Computed values

| crystal | symmetry | method | bulk modulus B [GPa] |
|---|---|---|---|
| LaZrN2 | R-3m | GGA-PBEsol | 194 |
| VIrGe | F4̄3m, no. 216 | DFT-LDA | 216 |
| Cd₂GeSe₄ | I4̄2m, no. 121 | GGA-PBEsol | 29 |
| Lu2PbI2 | R-3m | rVV10 | 26 |
| ordered Ta₀.₈Nb₀.₂N | P6̄m2, no. 187 | SevenNet-l3i5 (machine-learned potential) | 332 |
| La3YSc2Se3S3 | Cm | GGA-PBEsol | 87 |
| Hf₃CN₂ | Immm, no. 71 | MACE-MPA-0 (machine-learned potential) | 294 |
| Ca₃SSe₂ | P3̄m1, no. 164 | MACE-MPA-0+D3(BJ) (machine-learned potential) | 56 |
| NbMoSi | Ima2 | PET-MAD-S 1.6 (machine-learned potential) | 187 |
| ZnScGaSe₂STe | P1, no. 1 | MACE-MPA-0+D3(BJ) (machine-learned potential) | 35 |
| Sr₂AuCu | Amm2, no. 38 | PET-MAD-S 1.6 (machine-learned potential) | 36 |
| ZrRuAuZn | Pmmm, no. 47 | SevenNet-l3i5 (machine-learned potential) | 158 |
| Ru₂Ga₃ | I4/mmm, no. 139 | SevenNet-l3i5 (machine-learned potential) | 162 |
| IrCuMg₄ | P4/mmm, no. 123 | PET-OMAD-S (machine-learned potential) | 63 |
| Be3Hg2ZnS6 | P3m1 | PET-OMAD-S (machine-learned potential) | 73 |
| CsRbK₂Se₂ | P4mm, no. 99 | GGA-PBEsol | 16 |